First-principles data

| formula | space group | system | theory | remark | result | measured |
|---|---|---|---|---|---|---|
| orthorhombic Cs₂Pt₃S₄ | Fmmm | - | r2SCAN+rVV10 | - | energy of formation -0.9 eV per atom | - |
| VO3 (threefold site) adjacent to Sn in ZrO₂ with Δμ(O) = −3 eV | - | - | Our DFT code (r2SCAN, Freysoldt) | - | optical depth of the first electron 2.97 eV; correlation energy U -0.599 eV; binding energy 0.376 eV | - |
| hexagonal LaCuSn | P6₃/mmc | - | r2SCAN | - | energy of formation -0.7 eV per atom | - |
| beta-strontium carbodiimide | R-3m | - | r2SCAN+rVV10 | - | energy of formation -1.0 eV per atom | SrCN2 (phase not stated): formation enthalpy -72.5 kcal/mol, or -0.786 eV/atom (298 K) |
| hexagonal Sc₅Ga₃ | P6₃/mcm | - | PBE | - | net moment 0.0 μB per atom | - |
| InSe containing 10^18.31 Cd atoms/cm³, grown at 620 °C and anion richness 1 (0 = anion-poor, 1 = anion-rich) | - | - | VASP (PBEsol) | - | log10 of the holes per cm³ 17.79; log10 of the compensating charge per cm³ 18.14; supersaturation 0.145 eV | - |
| defect chalcopyrite cadmium aluminum sulfide | I-4 | - | r2SCAN | - | energy of formation -1.2 eV per atom | - |
| tetragonal GdZrP | I4/mmm | - | r2SCAN | - | net moment 0.0 μB per atom | - |
| Na4Sn2Si3O12 | R-3c | - | r2SCAN | - | density 3.88 g/cm³; energy above competing phases 5 meV/atom; cohesive energy 5.25 eV/atom | - |
| CsRh4Pb4 | I4/m | - | PBE | - | density 9.10 g/cm³; energy above competing phases 206 meV/atom; cohesive energy 3.83 eV/atom; states at Fermi level 0.75 per eV per atom | - |
| NV⁻ in diamond with back Si+Si+Si at (+2, +2, −2)% strain | - | - | Our DFT code (PBE, 216 sites) | - | zero-field splitting D 1726 MHz; contact coupling a of ¹³C at C1 111 MHz; dipolar coupling b of ¹³C at C1 23.8 MHz | - |
| La2OsSiAs | C2/m | (001) surface | r2SCAN | - | work function 2.2 eV | - |
| cubic Tl₂TeCl₆ | Fm-3m | - | HSE06 | - | calculated least direct gap 3.36 eV | - |
| tetragonal PaBO₄ | I4₁/amd | - | r2SCAN | - | net moment 0.0 μB per atom | - |
| ZnTe containing 10^19.35 As atoms/cm³, grown at 1000 °C and anion richness 0.35 (0 = anion-poor, 1 = anion-rich) | - | - | VASP (PBEsol) | - | log10 of the holes per cm³ 19.36; acceptor level 0.0447 eV; log10 of the compensating charge per cm³ 14.42; supersaturation -0.577 eV | - |
| Ir3Si | I4/mcm | (101) surface | learned potential, on a structure that it relaxed and DFT didn't | - | adsorption energy of C by a learned potential, on a structure that it relaxed and DFT didn't 1.73 eV; adsorption energy of CH3 by a learned potential, on a structure that it relaxed and DFT didn't 0.28 eV; adsorption energy of C less that of CH3 by a learned potential, on a structure that it relaxed and DFT didn't 1.44 eV | - |
| ScNi3 | Pmmn | - | r2SCAN | - | density 7.18 g/cm³; energy above competing phases 76 meV/atom; cohesive energy 4.82 eV/atom; states at Fermi level 0.67 per eV per atom | - |
| orthorhombic Rb₃Li₅GeO₆ | Cccm | - | HSE06 | - | calculated band gap 4.1 eV | - |
| monoclinic K₄FeCrO₈ | Cm | - | r2SCAN+U | the magnetic order is undecided | net moment 0.0 μB per atom | - |
| tetragonal BaIr₂Al₂ | P4/nmm | - | PBE | - | energy of formation -0.6 eV per atom | - |
| cubic Ra₂SrTeO₆ | Fm-3m | - | HSE06 | - | calculated least direct gap 4.97 eV | - |
| trigonal KGeIO₆ | P312 | - | r2SCAN | - | energy of formation -1.2 eV per atom | - |
| ⅓ Br + ⅓ CCH + ⅓ CH3 on Si(111) at −2% strain | - | - | VASP (HSE06) | - | ionisation potential 4.33 eV; electron affinity 3.38 eV | - |
| rhombohedral sodium yttrium oxide (NaYO₂) | R-3m | - | r2SCAN | - | hole self-trapping energy 0.56 eV; depth of the self-trapped hole's level 1.60 eV | - |